Calculations on ScPd2Sb (space group Fm-3m) with RPA@r2SCAN yield an E_form of -0.90 eV per atom.

With PET-OMat-S (machine-learned potential), we obtain for FeV (space group P4/mmm) an E_form of -0.13 eV per atom.

Calculations on AlCoPt (space group P6₃/mmc) with DFT-LDA (remark: doubtful: it includes the strain energy of another functional's geometry) yield an E_form of -0.51 eV per atom.

With PET-OMat-S (machine-learned potential), we obtain for PdCu2Si (space group P4/mmm) an E_form of -0.21 eV per atom.

With PET-OMat-S (machine-learned potential), we obtain for Al₃AgCuCo (space group I4/mmm) an E_form of -0.27 eV per atom.

Calculations on WHfSiGe (space group P2₁/m) with revTPSS (remark: doubtful: it includes the strain energy of another functional's geometry) yield an E_form of -0.35 eV per atom.

With PET-MAD-S 1.6 (machine-learned potential), we obtain for Sn₃Ti₃Sc₂Zr (space group Amm2) (remark: doubtful: it relaxed to a cell whose proportions differ from the given one's by over 8%) an E_form of -0.46 eV per atom.

With DFT-LDA, we obtain for Pb2MgSnS4 (space group Pmm2) (remark: doubtful: it includes the strain energy of another functional's geometry) an E_form of -0.77 eV per atom.

With r2SCAN+D3(BJ), we obtain for In₆TeSe₂S₃ (space group P3m1) an E_form of -0.64 eV per atom.

Calculations on Pd₃MnTi₄ (space group P4/mmm) with HSE yield an E_form of -0.35 eV per atom.

With revTPSS, we obtain for CuBaSO₆ (space group P312) (remark: doubtful: it includes the strain energy of another functional's geometry) an E_form of -1.17 eV per atom.

Calculations on CuNiSr₂As₂ (space group P-6m2) with DFT-LDA yield an E_form of -0.79 eV per atom.

Calculations on Ti4MoRu3 (space group P4/mmm) with PET-OMat-S (machine-learned potential) yield an E_form of -0.58 eV per atom.

Calculations on Hf₃SSe₂Te₃ (space group P3m1) with TPSS (remark: doubtful: it includes the strain energy of another functional's geometry) yield an E_form of -1.13 eV per atom.

Calculations on BaSbO3 (space group C2/m) with GGA-PBEsol yield an E_form of -2.16 eV per atom.

Calculations on In5Sn2 (space group C2/m) with PET-OMAD-S (machine-learned potential) yield an E_form of 0.00 eV per atom.

With GGA-PBEsol, we obtain for SnAg₂BeSe₄ (space group I-42m) an E_form of -0.31 eV per atom.

Calculations on SrCaPd8Sn4 (space group I422) with WC (remark: doubtful: it includes the strain energy of another functional's geometry) yield an E_form of -0.68 eV per atom.

With r²SCAN, we obtain for NpSe₂ (space group P4/nmm) an E_form of -1.62 eV per atom.

With optB88-vdW, we obtain for SrAg3 (space group R-3m) (remark: doubtful: it includes the strain energy of another functional's geometry) an E_form of -0.23 eV per atom.

Calculations on CuNaH₂S₂ (space group Pm) with SCAN (remark: doubtful: it includes the strain energy of another functional's geometry) yield an E_form of -0.51 eV per atom.

Calculations on Cu₃FeHf₄ (space group Pmmm) with PET-OMat-S (machine-learned potential) yield an E_form of -0.17 eV per atom.

With SCAN+rVV10, we obtain for InAuCu₂ (space group P4/mmm) an E_form of -0.10 eV per atom.

Calculations on CdCsSb (space group P6₃mc) with MACE-MPA-0 (machine-learned potential) yield an E_form of -0.32 eV per atom.